{"compound": "Al on Si's site with added H near the interface of nitrided SiO2 on the polar faces of 4H-SiC", "system": "5.8 Å into the 4H-SiC from interface 1, the Si face, (0001), of 4H-SiC against nitrided SiO2", "method": "r2SCAN", "remark": "one site in one model; the same calculation in HSE06 missed its lab check", "0/-2 CTL referenced to the 4H-SiC VBM [eV]": 2.23}